LAK on r²SCAN geometries gives an O atom (bonded to 3 In and 1 Ga; 3.94 Å from the defect) at interstitial H (charge -1; as a hydroxyl; nearest metals In at 2.3 Å, Zn at 2.4 Å, In at 2.5 Å, Zn at 2.5 Å and In at 2.7 Å) in a-InGaZnO (In:Ga:Zn = 4:1:1) (remark: such values missed their lab check; a learned potential made the glass; it may ionize in a larger cell; metals trap two of the electrons, and in HSE06 such forms are almost never as stable as charge +1; the sign means little, as η is near 1) a ¹⁷O C_Q of -1.93 MHz.

HSE06 ΔSCF on r²SCAN geometries predicts that a Zn atom (neighbours O at 1.89, 1.91, 2.04 and 2.12 Å; nearest metal Ga at 3.05 Å; 2.32 Å from the defect) at interstitial H (charge +1; as a hydroxyl; nearest metals Zn at 2.3 Å, Zn at 2.4 Å, In at 2.6 Å, Zn at 2.7 Å and Ga at 2.9 Å) in low-density amorphous InGaZnO$_{4}$ (4.75 g/cm³) (remark: not checked against measurements; a learned potential made the glass; without the cell's charged background, about 0.2 eV higher per unit of positive charge) has a Zn 2p chemical shift in binding energy, referenced to the average of all Zn sites in the defect-free film of 0.15 eV.

r²SCAN predicts that O-doped wurtzite AlN with O on 6.25% of anion sites and charge-compensating vacancies on 2.08% of cation sites ((0001) film at +2% biaxial strain, Al47N45O3 cell, single domain) (remark: the same calculation in r2SCAN+rVV10 missed its lab check) has a d$_{33}$,f along the film normal of 5.95 pm/V.

HSE06-D3(BJ)//r²SCAN+rVV10 predicts that the reaction O-H* + HfCl4 → O-HfCl3* + HCl at a full inhibitor layer of pyridine (bound by pyridine + H* → C5H6N*; 1.4 per nm²) on OH-terminated amorphous TiO$_{2}$ (4.1 OH nm⁻²) (1.46 nm² supercell) (remark: not checked against measurements; includes a rearrangement of the surface; one patch of a glass that a learned potential made; the reference layer relaxed to a lower form) has a ΔE$_{r}$ for non-interacting reactants going to non-interacting products of -0.59 eV.

r²SCAN-D4//ωB97X-D3(BJ) predicts that the Mn(CO)2 + H⁺ + 2e⁻ channel in the electron ionization of gas-phase MnH(CO)2 (remark: not checked against measurements; a ground state's spin is unsure) has an E$_{th}$ (thermochemical, 0 K) of 15.55 eV.

r²SCAN with half a core hole predicts that an O atom (neighbours Ga at 1.86 Å (which has 4 O), Ga at 1.90 Å (4 O), In at 2.18 Å (5 O); 2.46 Å from the defect) at an O vacancy (charge 0; the missing O was bonded to 3 In; nearest metals In at 1.6 Å, In at 2.0 Å, In at 2.2 Å, Ga at 3.0 Å and Zn at 3.2 Å) in a-InGaZnO (In:Ga:Zn = 4:2:3) (1 eV line broadening, absolute energy scale set by the measured peak of ZnO) (remark: such values missed their lab check; a learned potential made the glass) has an oxygen K-edge XAS onset (0.25 Mb cross-section threshold) of 531.85 eV, a centre of gravity of the oxygen K-edge X-ray absorption spectrum over 528–548 eV of 538.97 eV, an O K-edge XAS peak position (1st of 3 peaks) of 536.1 eV, a position of the 2nd of 3 oxygen K-edge absorption peaks of 537.8 eV and a hν at O K-edge XAS peak 3 of 3 of 547.1 eV.

ωB97M-V//ωB97X-D3(BJ) predicts that the gas-phase ion-pair formation e⁻ + MoO2Cl2(NMe3) → MoOCl2(NMe3)⁺ + O⁻ + e⁻ (remark: not checked against measurements) has an E$_{th}$ (thermochemical, 0 K) of 10.96 eV.

DD-RSH-CAM gives Zr on In's site in InAl7N8 (space group Cm) (an ordered alloy) a nearest-neighbor Zr-N distance (charge state +1) of 2.01 angstrom and a zirconium displacement from the lattice site in the +1 charge state of 0.05 angstrom.

r²SCAN gives CsCl-type MgRh (remark: not checked against measurements) a λ of 0.183, a transport lambda from the Eliashberg transport spectral function, 2∫α²_trF(ω)/ω dω of 0.196 and an ω$_{ln}$ (log-averaged phonon frequency) of 14.9 meV.

ωB97X-D3(BJ) predicts that gaseous SnCl3(O2CH)⁻ (doublet, anion of: trichloro(formato)tin) has a zero-point vibrational energy of 0.719 eV, a lowest harmonic vibrational wavenumber of 57 cm⁻¹ and a maximum harmonic vibrational wavenumber of 3006 cm⁻¹.

transition-state theory on ωB97M(2)//PBE0-D3(BJ) predicts that the gas-phase reaction Ga(NMe2) → GaH + MeN=CH2 (remark: not checked against measurements; the saddle lies below the separated products) has a decadic logarithm of k∞ in s⁻¹ at a temperature of 200 °C of -3.5, a decadic logarithm of k∞ in s⁻¹ at a temperature of 300 °C of -0.4 and a decadic logarithm of k∞ in s⁻¹ at a temperature of 400 °C of 1.8.

optB88-vdW//r²SCAN+rVV10 predicts that the reaction Mo(C6H6)2 → Mo(C6H6)* + C6H6 at a full inhibitor layer of acetic acid (bound by AcOH + OH* → C2H3O2* + H2O; 5.4 per nm²) on OH-terminated amorphous Al$_{2}$O$_{3}$ (7.2 OH nm⁻²) (1.11 nm² supercell) (remark: not checked against measurements; a structure isn't fully relaxed; from a constrained structure, not a true saddle; one patch of a glass that a learned potential made; the reference layer relaxed to a lower form; the slab has a lower form; the true top may be higher) has a transition-state energy referenced to the reactants at infinite separation of 3.03 eV and an inhibitor-induced shift in transition-state energy (inhibited minus uninhibited surface, each at its best site) of 2.41 eV.

CCSD(T)//PBE0-D3(BJ) gives the gas-phase reaction Zn(vinyl)2 → ZnH(vinyl) + C2H2 (remark: not checked against measurements) a ΔH(298 K) of reaction of 162.7 kJ mol⁻¹.

r²SCAN-D4//PBE0-D3(BJ) predicts that the gas-phase reaction Ti(NMe2)2(OH)2 → Ti(NMe2)2(OH) + OH (remark: not checked against measurements) has a bond dissociation enthalpy at 298 K of 475.9 kJ mol⁻¹.

transition-state theory on r²SCAN+rVV10 gives the reaction NH2* + Si(OH)(OtBu)3 → C12H27O4Si* + NH3 (Si(OH)(OtBu)3 = tris(tert-butoxy)(hydroxy)silane) on amorphous Si$_{3}$N$_{4}$ with 4.3×10¹⁴ cm⁻² NH$_{2}$ and 4.3×10¹⁴ cm⁻² NH (1.16 nm² periodic slab, gas held at 10 Pa) (remark: this method missed its lab check on sticking probabilities; a lower path may exist; crowded by its periodic images; its edge-sharing tetrahedra may be unusually reactive; one patch of a glass that a learned potential made; the slab has a lower form; with estimated vibrations) a log10 of the site-normalised net rate (s⁻¹) at 150 °C, parallel reactions not considered of -3.3, a log10 of the site-normalised net rate (s⁻¹) at 250 °C, parallel reactions not considered of -2.9, a log10 of the site-normalised net rate (s⁻¹) at 350 °C, parallel reactions not considered of -3.2 and a log10 of the site-normalised net rate (s⁻¹) at 450 °C, parallel reactions not considered of -3.3.

B2GP-PLYP-D3(BJ)//ωB97X-D3(BJ) gives the gas-phase dissociative electron attachment e⁻ + MoCp(CO)2(NO) → MoCp(CO)2 + NO⁻ (remark: not checked against measurements) an E$_{th}$ (thermochemical, 0 K) of 3.95 eV.